With ωB97M-V/SMD//B3LYP-D4, we obtain for the aqueous oxidation of the Si-Si bond of SiF<sub>3</sub>-SiH<sub>3</sub> (a silicon cluster model) by peracetic acid with HF (stepwise oxidation by 1 molar preassociated etchant with 3 added explicit waters) (remark: this method missed its lab check) a Gibbs energy of the reactant complex relative to the separated reactants (25 °C) of 22.8 kJ/mol, a Gibbs energy of the first transition state relative to the separated reactants (Si-O forms and 3 H transfers, 25 °C) of 33.4 kJ/mol, a Gibbs energy of the intermediate relative to the separated reactants (adduct, 25 °C) of 24.9 kJ/mol, a Gibbs energy of the second transition state relative to the separated reactants (Si-O forms, Si-Si breaks and O-O breaks, 25 °C) of 50.8 kJ/mol and a Gibbs energy of the product complex relative to the separated reactants (25 °C) of -548.1 kJ/mol.

With PBE0-D3(BJ)/SMD//B3LYP-D4, we obtain for the aqueous cleavage of the Si-O bond of Si(OH)3-OPO(OH)2 (a cluster model of phosphosilicate glass) by HF2⁻ with NH4⁺ (associative route in 1 M pre-associated etchant with 3 extra explicit solvent waters) (remark: this method missed its lab check) a Gibbs energy of the reactant complex relative to the separated reactants (25 °C) of -35.6 kJ/mol, a Gibbs energy of the first transition state relative to the separated reactants (Si-F forms and 2 H transfers, 25 °C) of 3.4 kJ/mol, a Gibbs energy of the intermediate relative to the separated reactants (adduct, 25 °C) of -31.4 kJ/mol, a Gibbs energy of the second transition state relative to the separated reactants (Si-O breaks and H transfer, 25 °C) of -21.4 kJ/mol and a Gibbs energy of the product complex relative to the separated reactants (25 °C) of -47.0 kJ/mol.

With r2SCAN-D4/SMD//B3LYP-D4, we obtain for the aqueous cleavage of the Hf-O bond of Hf(OH)3-OHf(OH)3 (a cluster model of HfO2) by F⁻ (3 further explicit waters, etchant at 1 mol/L, a path on which the metal first binds the new group) (remark: this method missed its lab check; includes the metal's uptake of water; the metal may hold too few waters; forms with a further bridge, which can be much lower, were left out) a Gibbs energy of the reactant complex relative to the separated reactants (25 °C) of -63.8 kJ/mol, a Gibbs energy of the first transition state relative to the separated reactants (Hf-F forms, 25 °C) of -56.5 kJ/mol, a Gibbs energy of the intermediate relative to the separated reactants (with the bond whole and a new group other than water on the metal, 25 °C) of -127.2 kJ/mol, a Gibbs energy of the second transition state relative to the separated reactants (Hf-O breaks, 25 °C) of -73.5 kJ/mol and a Gibbs energy of the product complex relative to the separated reactants (25 °C) of -80.1 kJ/mol.

Calculations on neutral Sc–O bond hydrolysis in ScCl<sub>2</sub>(H<sub>2</sub>O)–OSc(OH)<sub>2</sub>(H<sub>2</sub>O) (Sc<sub>2</sub>O<sub>3</sub> cluster model) in water (extra explicit H2O: 3, medium: pure water, reaction: hydrolysis) with LC-ωPBE-D3(BJ)/SMD//B3LYP-D4 (remark: this method missed its lab check; includes the metal's uptake of water; the metal may hold too few waters; forms with a further bridge, which can be much lower, were left out) yield a Gibbs energy of the reactant complex relative to the separated reactants (25 °C) of -103.4 kJ/mol, a Gibbs energy of the transition state relative to the separated reactants (Sc-O breaks, 25 °C) of -46.8 kJ/mol and a Gibbs energy of the product complex relative to the separated reactants (25 °C) of -67.1 kJ/mol.

Calculations on the aqueous cleavage of the Ge-Si bond of GeH(SiH3)2-SiH3 (a cluster model of SiGe) by OH⁻ with N(CH3)4⁺ (3 further explicit waters, etchant at 1 mol/L, its parts already together, direct path with no adduct) with ωB97M-V/C-PCM//B3LYP-D4 (remark: this method missed its lab check) yield a Gibbs energy of the reactant complex relative to the separated reactants (25 °C) of 39.1 kJ/mol, a Gibbs energy of the first transition state relative to the separated reactants (Ge-O forms, Ge-Si breaks and H transfer, 25 °C) of 113.9 kJ/mol, a Gibbs energy of the intermediate relative to the separated reactants (with the bond broken and a new group on the center, 25 °C) of 103.2 kJ/mol, a Gibbs energy of the second transition state relative to the separated reactants (H transfer, 25 °C) of 115.2 kJ/mol and a Gibbs energy of the product complex relative to the separated reactants (25 °C) of 33.6 kJ/mol.

With r2SCAN-D4/SMD//B3LYP-D4, we obtain for the aqueous cleavage of the Si-N bond of SiF3-NHSiF3 (a cluster model of silicon nitride) by H3PO4 (3 further explicit waters, etchant at 1 mol/L, associative path) (remark: this method missed its lab check) a Gibbs energy of the reactant complex relative to the separated reactants (25 °C) of 18.5 kJ/mol, a Gibbs energy of the first transition state relative to the separated reactants (Si-O forms and 2 H transfers, 25 °C) of 20.5 kJ/mol, a Gibbs energy of the first intermediate relative to the separated reactants (adduct, 25 °C) of -23.1 kJ/mol, a Gibbs energy of the second transition state relative to the separated reactants (Si-O forms, 25 °C) of 14.3 kJ/mol, a Gibbs energy of the second intermediate relative to the separated reactants (adduct, 25 °C) of 5.3 kJ/mol and a Gibbs energy of the third transition state relative to the separated reactants (H transfer, 25 °C) of 14.8 kJ/mol.

With LC-ωPBE-D3(BJ)/SMD//B3LYP-D4, we obtain for Si–Si bond oxidation by H<sub>2</sub>SO<sub>5</sub> in water at a SiH(OH)-Si edge site of the H-capped Si10 cage cluster modeling Si(100) (stepwise oxidation by 1 molar preassociated etchant with 3 added explicit waters) (remark: this method missed its lab check) a Gibbs energy of the reactant complex relative to the separated reactants (25 °C) of 16.1 kJ/mol, a Gibbs energy of the first transition state relative to the separated reactants (Si-O forms and 2 H transfers, 25 °C) of 103.5 kJ/mol, a Gibbs energy of the intermediate relative to the separated reactants (adduct, 25 °C) of 95.9 kJ/mol, a Gibbs energy of the second transition state relative to the separated reactants (Si-O forms, Si-Si breaks, O-O breaks and H transfer, 25 °C) of 116.2 kJ/mol and a Gibbs energy of the product complex relative to the separated reactants (25 °C) of -478.9 kJ/mol.

Calculations on Si–O bond cleavage in Si(OH)<sub>2</sub>F-OSi(OH)<sub>3</sub> (a cluster model of SiO<sub>2</sub>) by HF in aqueous solution (no added explicit water, 1 mol L⁻¹ etchant, associative reaction path) with ωB97M-V/SMD//B3LYP-D4 (remark: this method missed its lab check) yield a Gibbs energy of the reactant complex relative to the separated reactants (25 °C) of 4.2 kJ/mol, a Gibbs energy of the first transition state relative to the separated reactants (Si-F forms and H transfer, 25 °C) of 90.9 kJ/mol, a Gibbs energy of the intermediate relative to the separated reactants (adduct, 25 °C) of 0.1 kJ/mol, a Gibbs energy of the second transition state relative to the separated reactants (Si-O breaks and H transfer, 25 °C) of 95.1 kJ/mol and a Gibbs energy of the product complex relative to the separated reactants (25 °C) of -6.9 kJ/mol.

Calculations on the oxidation of the Ge–Ge bond in the Ge model cluster Ge(GeH<sub>3</sub>)<sub>3</sub>-GeH<sub>3</sub> by aqueous H<sub>2</sub>SO<sub>5</sub> (3 extra waters included explicitly, relative to the preassociated etchant at 1 M, single-step oxidation path) with r2SCAN-D4/SMD//B3LYP-D4 (remark: this method missed its lab check) yield a Gibbs energy of the reactant complex relative to the separated reactants (25 °C) of 29.6 kJ/mol, a Gibbs energy of the transition state relative to the separated reactants (2 Ge-O bonds form, Ge-Ge breaks, O-O breaks and 2 H transfers, 25 °C) of 95.8 kJ/mol and a Gibbs energy of the product complex relative to the separated reactants (25 °C) of -330.4 kJ/mol.

Calculations on the aqueous cleavage of the Al-As bond of AlCl2(H2O)-AsH2 (a cluster model of AlAs) by HF (3 further explicit waters, etchant at 1 mol/L, direct path with no adduct) with LC-ωPBE-D3(BJ)/SMD//B3LYP-D4 (remark: this method missed its lab check; includes the metal's uptake of water; the metal may hold too few waters) yield a Gibbs energy of the reactant complex relative to the separated reactants (25 °C) of -3.3 kJ/mol, a Gibbs energy of the first transition state relative to the separated reactants (H transfer, 25 °C) of 11.2 kJ/mol, a Gibbs energy of the intermediate relative to the separated reactants (with the bond whole and no new group other than water on the metal, 25 °C) of -68.6 kJ/mol, a Gibbs energy of the second transition state relative to the separated reactants (Al-F forms, Al-As breaks and 2 H transfers, 25 °C) of -4.1 kJ/mol and a Gibbs energy of the product complex relative to the separated reactants (25 °C) of -107.8 kJ/mol.

Calculations on the aqueous cleavage of the Si-H bond of Si(OH)3-H by water (helped by NH3) (3 further explicit waters, etchant at 1 mol/L, associative path) with r2SCAN-D4/SMD//B3LYP-D4 (remark: this method missed its lab check) yield a Gibbs energy of the reactant complex relative to the separated reactants (25 °C) of 7.3 kJ/mol, a Gibbs energy of the first transition state relative to the separated reactants (Si-O forms and H transfer, 25 °C) of 42.0 kJ/mol, a Gibbs energy of the first intermediate relative to the separated reactants (adduct, 25 °C) of 36.2 kJ/mol, a Gibbs energy of the second transition state relative to the separated reactants (Si-H breaks, 25 °C) of 63.0 kJ/mol, a Gibbs energy of the second intermediate relative to the separated reactants (with the bond broken and a new group on the center, 25 °C) of 25.4 kJ/mol and a Gibbs energy of the third transition state relative to the separated reactants (H transfer, 25 °C) of 24.0 kJ/mol.

With ωB97M-V/C-PCM//B3LYP-D4, we obtain for the Si(OH)3-NHSi(OH)3 + N(CH3)4⁺/OH⁻ reaction in water (Si–N cleavage, silicon nitride cluster model) (associative mechanism, 3 additional explicit waters, preformed etchant complex at 1 mol/L) (remark: this method missed its lab check) a Gibbs energy of the reactant complex relative to the separated reactants (25 °C) of -37.8 kJ/mol, a Gibbs energy of the first transition state relative to the separated reactants (Si-O forms and H transfer, 25 °C) of 11.2 kJ/mol, a Gibbs energy of the first intermediate relative to the separated reactants (adduct, 25 °C) of -7.3 kJ/mol, a Gibbs energy of the second transition state relative to the separated reactants (H transfer, 25 °C) of 16.9 kJ/mol, a Gibbs energy of the second intermediate relative to the separated reactants (adduct, 25 °C) of -28.8 kJ/mol and a Gibbs energy of the third transition state relative to the separated reactants (Si-N breaks, 25 °C) of -24.5 kJ/mol.

Calculations on the aqueous cleavage of the Si-C bond of SiF3-CH3 (a cluster model of a low-k organosilicate) by F⁻ (6 further explicit waters, etchant at 1 mol/L, associative path) with LC-ωPBE-D3(BJ)/SMD//B3LYP-D4 (remark: this method missed its lab check) yield a Gibbs energy of the reactant complex relative to the separated reactants (25 °C) of 17.5 kJ/mol, a Gibbs energy of the first intermediate relative to the separated reactants (adduct, 25 °C) of -3.6 kJ/mol, a Gibbs energy of the second intermediate relative to the separated reactants (adduct, 25 °C) of 11.8 kJ/mol, a Gibbs energy of the third transition state relative to the separated reactants (Si-C breaks and H transfer, 25 °C) of 118.4 kJ/mol and a Gibbs energy of the product complex relative to the separated reactants (25 °C) of -100.4 kJ/mol.

Calculations on aqueous H<sub>2</sub>O<sub>2</sub>–NH<sub>3</sub> oxidation of the Ge–H bond of GeH<sub>2</sub>(GeH<sub>3</sub>)–H as a molecular model of germanium (3 extra waters included explicitly, relative to the preassociated etchant at 1 M, single-step oxidation path) with ωB97M-V/SMD//B3LYP-D4 (remark: this method missed its lab check) yield a Gibbs energy of the reactant complex relative to the separated reactants (25 °C) of 27.4 kJ/mol and a Gibbs energy of the product complex relative to the separated reactants (25 °C) of -330.5 kJ/mol.

Calculations on the aqueous cleavage of the Si-H bond of Si(OH)-H on an edge of a ten-atom cage cut from silicon and capped with H, as on a (100) face (a cluster model of silicon) by F⁻ with NH4⁺ (3 further explicit waters, etchant at 1 mol/L, its parts already together, associative path) with ωB97M-V/C-PCM//B3LYP-D4 (remark: this method missed its lab check) yield a Gibbs energy of the reactant complex relative to the separated reactants (25 °C) of 16.2 kJ/mol, a Gibbs energy of the intermediate relative to the separated reactants (adduct, 25 °C) of 31.0 kJ/mol, a Gibbs energy of the second transition state relative to the separated reactants (Si-H breaks and H transfer, 25 °C) of 73.8 kJ/mol and a Gibbs energy of the product complex relative to the separated reactants (25 °C) of -46.6 kJ/mol.

With r2SCAN-D4/SMD//B3LYP-D4, we obtain for SiH<sub>3</sub>-SiH<sub>3</sub> as a silicon cluster model, Si-Si bond oxidized by HO<sub>2</sub>⁻(aq) (1 M etchant, +4 explicit H2O, multi-step oxidation) (remark: this method missed its lab check) a Gibbs energy of the reactant complex relative to the separated reactants (25 °C) of 21.8 kJ/mol, a Gibbs energy of the first transition state relative to the separated reactants (Si-O forms, 25 °C) of 32.3 kJ/mol, a Gibbs energy of the intermediate relative to the separated reactants (adduct, 25 °C) of 23.0 kJ/mol, a Gibbs energy of the second transition state relative to the separated reactants (Si-O forms, Si-Si breaks, O-O breaks and H transfer, 25 °C) of 21.0 kJ/mol and a Gibbs energy of the product complex relative to the separated reactants (25 °C) of -494.8 kJ/mol.

With PBE0-D3(BJ)/SMD//B3LYP-D4, we obtain for the aqueous cleavage of the P-O bond of PO(OH)2-OPO(OH)2 (a cluster model of phosphosilicate glass) by F⁻ (1 M etchant, 3 more waters treated explicitly, associative channel) (remark: this method missed its lab check) a Gibbs energy of the reactant complex relative to the separated reactants (25 °C) of -68.0 kJ/mol.

Calculations on aqueous-phase scission of the silicon–oxygen bond in Si(OSiH<sub>3</sub>)<sub>2</sub>(OH)-OH (a molecular model for SiO<sub>2</sub>) by the H<sub>2</sub>PO<sub>4</sub>⁻ ion (1 M etchant, 3 more waters treated explicitly, associative channel) with LC-ωPBE-D3(BJ)/SMD//B3LYP-D4 (remark: this method missed its lab check) yield a Gibbs energy of the reactant complex relative to the separated reactants (25 °C) of 7.8 kJ/mol, a Gibbs energy of the first transition state relative to the separated reactants (Si-O forms, 25 °C) of 34.0 kJ/mol, a Gibbs energy of the first intermediate relative to the separated reactants (adduct, 25 °C) of 30.1 kJ/mol, a Gibbs energy of the second transition state relative to the separated reactants (H transfer, 25 °C) of 41.3 kJ/mol, a Gibbs energy of the second intermediate relative to the separated reactants (adduct, 25 °C) of 41.5 kJ/mol and a Gibbs energy of the third transition state relative to the separated reactants (Si-O breaks, 25 °C) of 44.1 kJ/mol.